First-principles data

Formula, Space group, Theory, Result
BaPbO3, Imma, HSE06+SOC, Seebeck coefficient along c at zero doping and T = 300 K -138 uV/K; Seebeck coefficient along c at zero doping and T = 600 K -89 uV/K; Seebeck coefficient along c at zero doping and T = 900 K -78 uV/K
Al1 P1 Si1, R3m, r2SCAN+SOC, "thermopower S (undoped, a direction, 600 K) -387 uV/K; Seebeck coefficient along c at zero doping and T = 600 K -357 uV/K"
Ba1 S2 Sn1, P21/c, r2SCAN+SOC, "intrinsic Seebeck coefficient along the direction of highest electrical conductivity at 900 K -435 uV/K; Seebeck coefficient S of the undoped material at 900 K along the axis of second-highest conductivity -399 uV/K; thermopower S at 900 K (undoped, direction of third-highest electrical conductivity) 400 uV/K"
InSe2, C2/m, HSE06+SOC, intrinsic Seebeck coefficient along the direction of highest electrical conductivity at 600 K -25 uV/K